Simulation summary

Crystal, Case, Functional, Remark, Result
reaction Ni(EtCp)2* → Ni(cyclo[C(CHCH3)CHCHCHCH])(EtCp)* + H* on Ni/Si-terminated NiSi(010) (axes b < a < c), -, optB88-vdW//rev-vdW-DF2, "this method puts whole depositions too far uphill; an adsorbate's ring lies on the surface, and has nearly left its metal", Δ_rE for separately adsorbed species -1.28 eV
reactant complex of the gas-phase ligand exchange Ni(EtCp)2 + AlCl3 → Ni(EtCp)Cl + Al(EtCp)Cl2, triplet spin state, PBE0-D3(BJ)//ωB97X-D3(BJ), not checked against measurements, ΔH_298 with respect to the isolated reactants -93.8 kJ mol⁻¹
wurtzite AlN with Mg on 8.33% of the cation sites and Si on 8.33% of the cation sites, "(0001) film at +3% biaxial strain, one quasi-random Al40Mg4Si4N48 cell, lowest unconstrained path found for polarization reversal in 48 formula units", HSE06 on r2SCAN+rVV10 geometries, -, calculated electronic band gap (at the transition state) 4.21 eV
otherwise clean GaP(110), "reaction H2(g) + Cl* → H* + HCl(g) (exchange with a surface group; the molecule's H atom bonds to the surface group's Cl atom, and the rest of the molecule stays on the surface) at a surface Ga atom, a neighbouring P bears H, 1.25 nm² cell", r2SCAN+rVV10, -, zero-point energy correction to the reaction energy (separated reactants to separated products) 0.07 eV